Simulation summary

RPBE gives the (001) surface of TiV2N (P4/nmm) (remark: on (001), N next to Ti, H to N) a final-state energy EFS for NH3 dissociation (adjacent fragments, RPBE) of 0.44 eV.